Calculated properties

Lu2ZrO5 [No. 63], (001)-oriented surface, 10.7 Å slab; PBEsol; VBM depth below vacuum 4.59 eV
ordered W0.6Mo0.4SSe [No. 8], free-standing 2D crystal, 1-layer-thick film; r²SCAN+D3(BJ)-ATM; formation energy -0.79 eV/atom
Sr2Cu2ZnO2S2 [I4/mmm], (100) surface, 6.0 Å film; MS-PBEl; VBM depth below vacuum 3.61 eV
Mg3YZn3 [No. 176]; N12-SX; calculated band gap Eg 0.00 eV
Al2Si2S5O [No. 8]; HSE06; mean nearest-neighbour distance of O 1.680 Å; mean nearest-neighbour distance of S 2.150 Å
Au7Zn2Ga2 [Imm2], (010) surface, 18.5 Å film; PBEsol; E_surf 0.75 J/m2
CaFeNiSi2 [No. 119], Fe-site Zn, sublattice concentration 1/5; HSE12s; average DOS within approximately ±0.4 eV of the Fermi level 0.281 states/eV per atom
Bi2SSeI2 [No. 6]; HSE06+D3; calculated Eg^dir 2.331 eV; hole effective mass mh* harmonically averaged over directions 1.366 m₀